Q: What does BEEF-vdW on rescaled rev-vdW-DF2 geometries give for W in place of one Ni atom 1.4 Å below the Al-terminated NiAl(100) surface (remark: the same calculation in rev-vdW-DF2 missed its lab check on pure metals; the clean slab may be magnetic)?
A: The substitution energy (W taken from solid W, Ni returned to ferromagnetic solid Ni) is 1.77 eV.